DD-PBE0 on HSE06 geometries gives a single vacancy (v_{Ge}) in Ge (at the measured lattice, charge -3, spin 1/2, about C1 symmetry, nucleus: Ge with 4 Ge at 2.45 to 2.48 Å, 7.53 Å from the atom with the most spin) (remark: probably depends on the cell's size; sensitive to the k-mesh; the isotropic part lacks core polarization) an isotropic ⁷³Ge hyperfine coupling a of -6.45 MHz and an axial ⁷³Ge hyperfine coupling b (A∥ = a + 2b) of -1.70 MHz.
r²SCAN on HSE06 geometries gives the carbon-vacancy pair (C_{Si}–v_{Si}) in zinc-blende SiGe (space group No. 216) (an ordered alloy, charge -1, spin 1/2, about Cs symmetry, nucleus: Ge with 3 Si at 2.42 to 2.45 Å, 3.38 Å from the atom with the most spin) (remark: the ground state is unsure; may be spin-contaminated; rough, as it's sensitive to the k-mesh; the isotropic part lacks core polarization) an isotropic ⁷³Ge hyperfine coupling a of -104 MHz and an axial ⁷³Ge hyperfine coupling b (A∥ = a + 2b) of -3.24 MHz.